Calculated properties

Calculations on Mg₅SSeTe₃ in R3m, #160 (+1.6% uniaxial strain along [0001]) with GGA-PBEsol yield a static dielectric constant of 8.0.